Task: estimate the a collision-limit estimate on r²SCAN-D4//PBE0-D3(BJ) result for the gas-phase reaction [CdI2]2 → 2 CdI2 (remark: not checked against measurements).
Answer: upper bound on log10(k∞/s⁻¹) at 200 °C 7.3, upper bound on log10(k∞/s⁻¹) at 300 °C 9.0 and upper bound on log10(k∞/s⁻¹) at 400 °C 10.1

Q: What does a collision-limit estimate on ωB97M(2)//PBE0-D3(BJ) give for the gas-phase reaction AlCl2(acac) → AlCl(acac) + Cl (acac: acetylacetonato) (remark: not checked against measurements)?
A: The upper bound on log10(k∞/s⁻¹) at 200 °C is -40.5, the upper bound on log10(k∞/s⁻¹) at 300 °C is -30.4 and the upper bound on log10(k∞/s⁻¹) at 400 °C is -23.3.

Q: What does a collision-limit estimate on r²SCAN-D4//PBE0-D3(BJ) give for the gas-phase reaction HfF(OH)3 → Hf(OH)3 + F (remark: not checked against measurements)?
A: The upper bound on log10(k∞/s⁻¹) at 200 °C is -56.2, the upper bound on log10(k∞/s⁻¹) at 300 °C is -43.5 and the upper bound on log10(k∞/s⁻¹) at 400 °C is -34.7.

Q: What does a collision-limit estimate on CCSD(T)//PBE0-D3(BJ) give for the gas-phase reaction AuMe3(SMe2) → AuMe3 + Me2S (remark: not checked against measurements)?
A: The upper bound on log10(k∞/s⁻¹) at 200 °C is 6.0, the upper bound on log10(k∞/s⁻¹) at 300 °C is 8.1 and the upper bound on log10(k∞/s⁻¹) at 400 °C is 9.6.